First-principles data

Within r2SCAN+rVV10, the short-circuited Mo(110)/Pca2_1-Hf0.5Zr0.5O2(001)/Mo(110) heterostructure (8 cation planes thick, ordered alloy, bcc Mo strained to fit the film, abrupt single-domain model, polarization counted from cubic fluorite, with W in place of all the outermost cations and 1 O added for each outermost cation at its top interface, polarized away from the top interface, planes counted from the interface that the polarization points away from) (remark: not checked against measurements; the film became distorted at an interface) is found to have a polar cation–anion off-centring along the film normal in cation layer 1 of -0.21 Å, a polar cation–anion off-centring along the film normal in cation layer 2 of 0.23 Å, a polar cation–anion off-centring along the film normal in cation layer 3 of 0.23 Å, a polar cation–anion off-centring along the film normal in cation layer 4 of 0.25 Å, a polar cation–anion off-centring along the film normal in cation layer 5 of 0.25 Å and a polar cation–anion off-centring along the film normal in cation layer 6 of 0.26 Å.

Within r2SCAN, Ir on Hf's site in monoclinic HfO2 in P21/c (net spin 1 μB at charge -4 and 0 μB at charge -5, in a metastable form at charge -5) (remark: one charge is never the lowest (negative U); an unsure charge correction; such values missed their lab check) is found to have a Franck–Condon energy E_FC in final charge state -4, from the ground-state geometry of initial charge state -5 of 1.27 eV, a Huang–Rhys factor in charge state -4, starting from the geometry of charge state -5 of 53, an effective phonon energy at charge -4, -4/-5 configuration coordinate of 20 meV, a Franck–Condon energy E_FC in final charge state -5, from the ground-state geometry of initial charge state -4 of 1.10 eV, a Huang–Rhys factor in charge state -5, starting from the geometry of charge state -4 of 44 and an effective phonon energy at charge -5, -4/-5 configuration coordinate of 20 meV.